Calculated properties

half-Heusler TiCoSb | RPBE | spin moment of Ti: 0.00 μB | spin moment of Co: 0.00 μB
β-Ti<sub>3</sub>Au | BLYP | spin moment of Ti: 0.00 μB
B19 TiPt in Pmma, no. 51 | PBE0 | spin moment of Ti: 0.42 μB
B2 TiCo in Pm-3m, no. 221 | vdW-DF3-opt2 | spin moment of Ti: 0.00 μB | spin moment of Co: 0.80 μB
Ti<sub>5</sub>Ge<sub>3</sub> in P6<sub>3</sub>/mcm, no. 193 | BLYP | spin moment of Ti: 0.00 μB
rhombohedral TiF3 in R-3c | OFR2 | spin moment of Ti: 0.69 μB
spinel LiTi<sub>2</sub>O<sub>4</sub> | MS2 | spin moment of Ti: 0.21 μB
gamma-TiAl | r²SCAN | spin moment of Ti: 0.36 μB
A15 Ti3Ir in Pm-3n | r²SCANh | spin moment of Ti: 0.33 μB
CsCl-type TiFe | BLYP | spin moment of Ti: 0.00 μB | spin moment of Fe: 0.00 μB
TiOBr in Pmmn, no. 59 | BEEF-vdW | spin moment of Ti: 0.68 μB
TiOCl in Pmmn, no. 59 | optB88-vdW | spin moment of Ti: 0.00 μB
Na<sub>2</sub>Ti<sub>2</sub>As<sub>2</sub>O in I4/mmm, no. 139 | PBE+D3 | spin moment of Ti: 0.30 μB
tistarite (Ti<sub>2</sub>O<sub>3</sub>) | PBEsol | spin moment of Ti: 0.00 μB
TiCoSn in F-43m, no. 216 | revPBE | spin moment of Ti: 0.29 μB | spin moment of Co: 0.35 μB
TiMn2 in P63/mmc | r²SCAN+D4 | spin moment of Ti: 0.47 μB | spin moment of Mn: 2.80 μB